r2SCAN meta-GGA run on IrLaC2 [Amm2, orthorhombic] finished: closest C–C contact distance = 1.37 Å, closest Ir–C contact distance = 2.10 Å, closest La–C contact distance = 2.84 Å
r2SCAN meta-GGA run on Cu2MgSi2 [I4/mmm, tetragonal] finished: worst-axis resistivity scaling figure of merit ρ_0 × λ = 11.5 ×10⁻¹⁶ Ω m²